Simulation summary

Calculations on an In atom (bonded to 6 O; 3.11 Å from the defect) at an O vacancy holding two H (charge +2; as one H on metal and a hydroxyl; the missing O was bonded to 3 In and 1 Zn; nearest metals In at 2.1 Å, In at 2.2 Å, Zn at 2.7 Å, In at 2.7 Å and Zn at 2.9 Å) in amorphous In-Ga-Zn-O (In:Ga:Zn = 3:1:1) with LAK on r2SCAN geometries (remark: such values missed their lab check, which had only other elements; a learned potential made the glass) yield a quadrupole coupling C_Q of ¹¹⁵In of -138 MHz.